[HSE06+SOC] ordered CuGaTe1.5S0.5 (C2), hole transport: maximum S²σ/τ at room temperature = 5.8 ×10¹⁰ W/(m K² s), maximum S²σ/τ at 600 K = 22 ×10¹⁰ W/(m K² s), maximum S²σ/τ at 900 K = 44 ×10¹⁰ W/(m K² s)